Al3 As3 Ga4 Sb4 (space group R3m) by GGA-PBEsol -> formation energy from the elements -0.18 eV per atom
ordered PbS₀.₂₅Se₀.₅Te₀.₂₅ (space group P4/mmm) by r2SCAN meta-GGA -> electron effective mass 0.15 mₑ
Al6 Co4 Ni1 Rh1 (space group Imm2), -0.5% [001] uniaxial strain by GGA-PBEsol -> a 4.045 Å, lattice constant b 5.730 Å, lattice parameter c 12.09 Å, mass density 6.630 g/cm^3, avg. NN distance r_NN 2.447 Å, smallest first-neighbour distance of rhodium 2.503 Å
Nb2O5 (space group P-1) by LDA+U -> calculated minimum direct band gap 3.040 eV; vs experiment: Nb2O5 (orthorhombic, Pbam): band gap = 3.5 eV
Ge3Si4C3 (space group Cm), +0.5% biaxial strain in the (100) plane by GGA-PBEsol -> DOS within ~0.2 eV of E_F 0.110 states/eV per atom, strain energy 0.266 meV atom⁻¹, average in-plane stress (tensile positive) 0.685 GPa
Al7 Mo6 (space group R-3m), [0001] axis strained by +2%, remaining dimensions unchanged by r2SCAN meta-GGA -> DOS within ~0.4 eV of E_F 0.553 states/eV per atom, strain energy 6.627 meV atom⁻¹, uniaxial stress σ (positive in tension) 7.099 GPa
Bi1 In1 Te3 (space group R3m), at the lattice parameters of BiAsTe₃ by HSE06+D3 -> avg. NN distance r_NN 2.952 Å, In-site bond length averaged over the 6 nearest neighbours 2.958 Å
Hf2 Ni4 P4 Zr1 (space group I-42m) by HSE06 hybrid DFT (remark: doubtful: it includes the strain energy of another functional's geometry) -> formation energy from the elements -0.98 eV per atom
chalcopyrite AgInSe2 (space group I-42d), +1% biaxial strain in the (110) plane by HSE06 hybrid DFT -> a 6.167 Å, lattice parameter c 12.02 Å, mass density 5.533 g/cm^3, avg. NN distance r_NN 2.627 Å, smallest first-neighbour distance of silver 2.682 Å, first-shell Ag bond distance (max.) 2.688 Å; vs experiment: unstrained AgInSe2 (chalcopyrite, I-42d): a = 6.102, c = 11.69 Å (298 K), density = 5.81 g/cm³ (X-ray)
cubic perovskite BaZrO₃, (110) in-plane biaxial strain of -3% by GGA-PBEsol -> calculated minimum direct band gap 3.132 eV; vs experiment: unstrained BaZrO3 (cubic perovskite, Pm-3m): smallest direct gap = 5.3 eV (Γ-Γ)
C5H10N2Se2 (space group C2/c) by DFT-LDA -> directionally averaged hole effective mass (harmonic mean) 2.403 mₑ
In4 Nb1 Rh6 Ti1 (space group Cmmm) by GGA-PBEsol -> min. optical phonon freq. at Γ (imag. as negative) 54.41 cm⁻¹